- rearranged form of amorphous SiO2 with OH, after adsorbing 4.1 HCl per nm², reaction HCl(g) → HCl(surface, split or whole), 1.45 nm² cell: RPBE//r2SCAN+rVV10 (remark: not checked against measurements; a rebuilt layer, which a real surface needn't reach; one patch of a glass that a learned potential made) average ΔE of reaction over the coverage range from zero to the present coverage -0.17 eV, mean reaction energy between 2.8 nm⁻² and this coverage -0.16 eV
- I-covered NiAl(110) at a coverage of 4.3 I atoms/nm², starting from the clean surface, reaction HI(g) → I(surface) + 1/2 H2(g), lateral cell area of 0.92 nm²: rev-vdW-DF2//r2SCAN+rVV10 (remark: r2SCAN+rVV10 missed its lab check) average ΔE of reaction over the coverage range from zero to the present coverage -1.60 eV